Computed values

Q: What does r²SCAN+rVV10 give for the HfNBr/PbI₂ vdW heterojunction?
A: The binding energy is 10.4 meV/Å², the spacing is 3.62 Å and the interface dipole is -0.0162 eV.

Task: estimate the r²SCAN+rVV10 result for the SnO/SnSe₂ vdW heterojunction.
Answer: binding energy 11.0 meV/Å², spacing 3.77 Å and interface dipole -0.107 eV